Simulation summary

compound & space group & system & functional & remark & result \\
\hline
a free-standing (001) film of 6 cation layers cut from antipolar orthorhombic (Pbca) ZrO2 & - & indexed on a 10.1 × 5.3 × 5.1 Å cell, with 5 H2O taken up on each face per 53 Å² cell & LDA on r²SCAN+rVV10 geometries & the same calculation in r2SCAN+rVV10 missed its lab check; the bare film is only metastable & ΔE per adsorbed H$_{2}$O with respect to the clean film (negative when adsorption is favored) -1.859 eV \\
fluorinated wurtzite ZnO(10$\bar{1}$0) slab, 11.9 F per nm² & - & Br atom (bonded to 2 Zn of the surface; accepting an H bond from O) of reacted HBr (split into Br (on Zn) and H (on O)), coverage 0.75 per nm² & PBEsol ΔSCF on r²SCAN+rVV10 geometries & not checked against measurements; the surface is metastable, as it has a lower form; other products may be lower & Br 3d5/2 XPS chemical shift referenced to the Br atom bonded to H in the free HBr molecule -2.02 eV \\
OH⁻-mediated Ge–Si bond scission in the SiGe model cluster Ge(SiH$_{3}$)(OH)$_{2}$-SiH$_{3}$ in water & - & 1 further explicit water, etchant at 1 mol/L, associative path & LC-ωPBE-D3(BJ)/SMD//B3LYP-D4 & this method missed its lab check; with so few waters the separated reactants lie too high, so the etchant seems too reactive & product-complex free energy at 25 °C, referenced to the free reactants -26.6 kJ mol⁻¹ \\
gaseous Sc(NH2) & - & name: amidoscandium & G0W0@ωB97X-D3(BJ)//ωB97X-D3(BJ) & not checked against measurements & ionisation energy of occupied level 7, counted from the highest, degenerate levels grouped 39.2 eV \\
regular Si-O bond near the interface of SiO$_{2}$-covered Si$_{0.5}$Ge$_{0.5}$(001) strained to the Si lattice constant & - & 0.6 Å into the Si0.5Ge0.5 from interface 1, total charge 0, reaction: Si-O + NH3 → Si-NH2 + H-O & RPBE & one path at one site in one model; the bonds that change differ from those named; not checked against measurements & initial-state energy, E$_{IS}$, with the lone neutral site and NH$_{3}$ in the gas phase as the energy zero 1.15 eV; final-state energy relative to the isolated neutral site and gas-phase NH$_{3}$ 2.65 eV \\
a bilayer of GaSe-type GaInS2 (S-In-Ga-S from the bottom) on HfSe2 sliding from AbC AbbA to AbC BccB stacking & - & sites lettered from the bottom, anions in capitals, strained to a common lattice & LDA & not checked against measurements & peak interlayer shear stress (out of AbC AbbA stacking) 477 MPa \\
β-ZrF$_{4}$ (100) surface & - & ligand transfer F* + AlCl(CH3)2 → CH3* + AlFCl(CH3), which hands CH3 to a top Zr atom (originally bonded to 6 F; already with 1 CH3 in place of as many F), 1.54 nm² cell & ωB97M-V//r²SCAN+rVV10 & r2SCAN+rVV10 missed its lab check on barriers; a barrierless path may exist; a higher saddle may lie on the way; a lower path may exist; the barrier may be largely the molecule's release from another site & E$_{a}$ from the adsorbed state 1.07 eV; apparent activation barrier relative to the separated reactants -0.67 eV; reverse barrier from the adsorbed products 0.22 eV \\
Mo(110) (clean) & - & band of the up-and-down vibration of H bonded to three Mo (mixed with the in-plane vibration of H bonded to three Mo; one mode per cell) at the reacting site after the step aniline → NHPh* + H* (aniline dissociates at a bond to H), 1.1 nm² cell & rev-vdW-DF2 & such values missed their lab check in r2SCAN+rVV10; the product may have lower forms & harmonic vibrational wavenumber ν̃ 1134 cm^-1 \\
near-interface O vacancy complexed with 2 H atoms at a-Al$_{2}$O$_{3}$/β-Ga$_{2}$O$_{3}$($\bar{2}$01) & - & 3.3 Å into the β-Ga2O3 from interface 1 & r2SCAN & one site in one model; the passivant doesn't stay bonded at the defect; not checked against measurements & binding energy (positive if bound) relative to 2 free H atoms (Fermi level at the VBM of β-Ga2O3) 7.64 eV \\
bixbyite-structure Y$_{2}$O$_{3}$(111) surface hydroxylated with 3.1 bridge-bonded OH per nm² & - & reaction O-H* + Ti(NMe2)4 → O-Ti(NMe2)3* + HNMe2 (first ligand exchange), 1.94 nm² cell & r²SCAN+rVV10 & not checked against measurements; other bonds change too & energy of adsorption before reaction, with negative values for bound states -2.27 eV \\
antipolar orthorhombic ZrO$_{2}$ (Pbca) with 3.12% of the cations replaced by Al and 1.56% of the anions by H & - & stress-free, one quasi-random Zr31AlO63H cell & r²SCAN+rVV10 & not checked against measurements & total energy difference with respect to the polar Pca2_1 polymorph -5.5 meV per formula unit \\
interstitial hydrogen in amorphous tin zinc oxide (Sn:Zn = 1:1) & - & mean over sites & HSE06 & a learned potential made the glass; probably too shallow; leaves out levels buried in the valence band, so may be too shallow & Kohn-Sham eigenvalue of the occupied H state minus E$_{CBM}$ (q = -1) -1.83 eV \\
MoSi$_{2}$ & No. 139 & K diffusing by the vacancy mechanism, on Si's site, paired with a vacancy of Si & r2SCAN & not checked against measurements; activation energies built on it missed their lab check & E$_{m}$ in the (001) plane 1.55 eV; upper limit on the migration energy for diffusion in all three dimensions 2.46 eV; peak energy of the highest impurity–vacancy exchange step, measured from the most strongly bound impurity–vacancy pair 0.17 eV \\
a-HfO$_{2}$/a-In$_{2}$O$_{3}$ stack & - & O vacancy with 2 N in place of 2 O beside it (charge +2; 0.6 Å into the amorphous In2O3 from the interface; nearest its centre are Hf at 1.5 Å, N at 1.9 Å and N at 1.9 Å) in a stack & PBEsol on HSE06 geometries & atoms' shifts narrowly missed their lab check; one small model of the interface; includes a wider rearrangement of the stack & defect-induced initial-state O 1s core-level shift for one atom 4.5 Å from the defect center 0.27 eV \\
Zr$_{3}$Al & No. 221 & randomly distributed Zr vacancies, 5.8 per 100 lattice sites, or 8% of the Zr sites & PBEsol & - & smallest nearest-neighbour separation between aluminum atoms 4.00 angstrom; minimum interatomic distance r$_{min}$ for Al-Zr pairs 2.80 angstrom; smallest nearest-neighbour separation between zirconium atoms 2.90 angstrom \\
monoclinic HfO$_{2}$ & - & H-S pair (H$_\text{i}$–S$_\text{O}$), on the O site with 3 Hf neighbours at a mean 2.08 Å, net spin 1 μB at charge +2 and 0 μB at charge +1 & HSE06 & it has rearranged away from the named sites; one charge is never the lowest (negative U) & ΔQ (+2/+1) 2.94 amu^½ Å; maximum ionic displacement between the +2 and +1 charge states 0.28 angstrom \\